DFT results

r2SCAN+rVV10 predicts that a Pb_Li center in W2YLiO8 in P2/c, No. 13 (1 in every 4 substituted) has a total spin moment per cell of 1 μB and a largest local magnetic moment (spin contribution) of 0.166 μB.
r2SCAN meta-GGA predicts that the (100) surface of Al2S3 in C2/m, No. 12 (7.4-Å-thick slab) has a γ_surf of 0.19 J m-2.
r2SCAN+rVV10 gives Zr3Rh2PdAlIn2 in Amm2 a N(E) within ~0.4 eV of E_F of 0.469 states/eV per atom.
HSE06 hybrid DFT gives the (100) surface of MnFe2Ni3 in P4/nmm (3.5 Å film) (remark: doubtful: it includes the strain energy of another functional's geometry) a γ_surf of 1.57 J m-2.
BLYP gives a neutral Lu_i center in LuYLa2O6 in R3, No. 146 (30-atom supercell, referenced to the pure elements) (remark: doubtful: it includes the strain energy of another functional's geometry) a defect formation enthalpy ΔH_f of 4.12 eV.
HSE03 predicts that the (100) surface of CuPt2Y in I4/mmm, No. 139 (6.1-Å-thick slab) (remark: doubtful: it includes the strain energy of another functional's geometry) has a γ_surf of 1.51 J m-2.
r2SCAN meta-GGA predicts that a Pb_Al center in Al2NbTi5C4 in P-3m1, No. 164 (with 25% lead) has a N(E) within ~0.4 eV of E_F of 0.326 states/eV per atom.
TPSS gives Hf2As in P4/nmm, No. 129 (remark: doubtful) a power reflection coefficient at 589 nm of 50.48 % and an imaginary part of the refractive index at 589 nm of 2.849.